First-principles data

Q: What does GGA-PBEsol give for tetragonal Mg2Cd2ZnTe5 (space group I-4m2)?
A: The shear modulus (Hill average) is 14.13 GPa, the Young's modulus (Hill average) is 37.97 GPa, the elastic constant C11 is 63.59 GPa and the elastic constant C12 is 23.03 GPa.

Task: estimate the LDA result for monoclinic Y2C3N6 (space group C2/m).
Answer: computed widest gap near the Fermi level 2.335 eV and computed gap between filled and empty levels 2.335 eV

Q: What does GGA-PBEsol give for the (001) facet of monoclinic Zr2RhNi6 (space group C2/m) (18.0 Å film)?
A: The computed band gap is 0.00 eV.

Q: What does GGA-PBEsol give for rhombohedral Ba6IrPt (space group R-3)?
A: The density of states within about 0.2 eV of the Fermi level is 0.938 states/eV per atom, the shear modulus (Hill average) is 9.48 GPa, the Young's modulus (Hill average) is 23.84 GPa, the elastic constant C11 is 26.96 GPa, the elastic constant C12 is 7.93 GPa and the elastic constant C13 is 11.19 GPa.

Task: estimate the r2SCAN+rVV10 result for Co replacing As in tetragonal Ni5GaAs (space group P4/mmm) (1 in 4).
Answer: density of states within about 0.4 eV of the Fermi level 0.684 states/eV per atom, spin polarisation near the Fermi level -30.84 %, net spin moment of the cell 4.623 μB and largest spin moment on one atom 2.166 μB

Task: estimate the r²SCAN result for the (100) facet of orthorhombic MnFe3Co (space group Imm2) (4.8 Å film) (remark: doubtful: the cells may differ in a second way, such as a distortion that only some of them made, so their differences needn't come from the stated change).
Answer: net magnetic moment 2.78 μB per atom

Q: What does LDA give for a 2D sheet of monoclinic Mo2ReSe6 (space group Cm) (2 layers)?
A: The density of states within about 0.2 eV of the Fermi level is 0.492 states/eV per atom.

Task: estimate the GW (G0W0@r2SCAN) result for Te replacing S in 2H-ZnS (12.5% Te).
Answer: computed widest gap near the Fermi level 2.861 eV and computed gap between filled and empty levels 2.861 eV
Experimentally, undoped ZnS (2H, P63mc) has a band gap of 3.91 eV (2 K, gap at Gamma).

Task: estimate the OFR2 result for triclinic InSb3S2Te4 (space group P1).
Answer: computed smallest direct gap 0.698 eV

Q: What does LDA give for the (001) facet of tetragonal Sc5SnBi4 (space group I4/m) (8.9 Å film) (remark: doubtful: it includes the strain energy of another functional's geometry)?
A: The surface energy is 0.74 J/m².

Q: What does r2SCAN-L give for Si2C (space group I41/amd)?
A: The formation energy is 0.19 eV per atom.

Q: What does HSE give for a film with its surfaces parallel to the (101) planes of VMo4Si3 (about 11 Å thick (on the ordered crystal's own axes), with Nb for the outermost Mo)?
A: The work function is 3.92 eV.